First-principles data

low-density amorphous structure of InGaZnO4 at 5.24 grams per cubic centimetre, Ga atom (bonded to 5 O; to 4 O without the defect; 3.39 Å from the defect) at an O vacancy holding two H (charge +2; as one H on metal and a hydroxyl; the missing O was bonded to 2 In and 2 Zn; nearest metals In at 2.0 Å, In at 2.2 Å, Zn at 2.2 Å, Zn at 2.3 Å and Ga at 3.4 Å) by r2SCAN meta-GGA (remark: such values missed their lab check; a learned potential made the glass) -> ⁷¹Ga quadrupolar coupling constant C_Q 22.6 MHz, asymmetry parameter η of the electric field gradient tensor 0.12